HSE06 on r2SCAN geometries predicts that a hydroxyl's H at interstitial H (charge +1) in low-density a-InGaZnO4 model with ρ = 4.75 g·cm⁻³ (remark: such values missed their lab check, which had only other elements; a learned potential made the glass; some sites aren't minima in HSE06; some sites include a lasting rearrangement of the glass) has a magnitude of the ²H NQCC C_Q, 32-site average of 0.255 MHz, a minimum magnitude of the ²H quadrupolar coupling constant C_Q over 32 sites of 0.114 MHz, an upper end of the range of ²H C_Q magnitudes at 32 sites of 0.313 MHz, a variability (1 SD) in the magnitude of the ²H QCC (C_Q) across 32 sites of 0.049 MHz, an average absolute value of C_Q(²H) across the 4 O–H sites whose O has 1 Ga and 1 Zn bonded neighbors of 0.243 MHz and a size of the quadrupole coupling C_Q of ²H (mean over the 4 sites where its O is bonded to 2 In) of 0.290 MHz.
LAK on r2SCAN geometries gives an H on metal at an O vacancy holding two H (charge 0) in amorphous mixed oxide of indium, gallium and zinc in the atomic proportions 2:1:2 (remark: such values missed their lab check, which had only other elements; a learned potential made the glass; some sites include a lasting rearrangement of the glass) a magnitude of the ²H NQCC C_Q, 8-site average of 0.067 MHz, a minimum magnitude of the ²H quadrupolar coupling constant C_Q over 8 sites of 0.028 MHz, an upper end of the range of ²H C_Q magnitudes at 8 sites of 0.090 MHz and a variability (1 SD) in the magnitude of the ²H QCC (C_Q) across 8 sites of 0.019 MHz.
LAK on r2SCAN geometries gives a hydroxyl's H at interstitial H (charge -1; with two electrons trapped on metals) in amorphous gallium zinc oxide with an atomic Ga:Zn ratio of 2:1 (remark: such values missed their lab check, which had only other elements; a learned potential made the glass; most sites include a lasting rearrangement of the glass; most sites are probably less stable than at charge +1) a magnitude of the ²H NQCC C_Q, 6-site average of 0.219 MHz, a minimum magnitude of the ²H quadrupolar coupling constant C_Q over 6 sites of 0.164 MHz, an upper end of the range of ²H C_Q magnitudes at 6 sites of 0.296 MHz and a variability (1 SD) in the magnitude of the ²H QCC (C_Q) across 6 sites of 0.048 MHz.